Computed values

| formula | symmetry | case | method | V/N [Å^3/atom] |
|---|---|---|---|---|
| ZrMoS4 | P-6m2 | -2.4% biaxial strain in the (0001) plane | PBE+D3(BJ) | 19 |
| In8P3As5 | P2 | - | GFN1-xTB (tight binding) | 27 |
| YPdGaO4 | #107 | - | PBE | 14 |
| CdSn5O6 | #8 | - | PBE+D3(BJ) | 17 |